1. hawleyite (CdS): PBE+D3(BJ) (remark: doubtful) static dielectric constant ε0 9.7 [measured: CdS (P63mc): static permittivity = 9.02 (single crystal, 300 K, component for shear acoustic mode)]
2. B6P [R-3m, #166]: PBEsol static dielectric constant ε0 7.9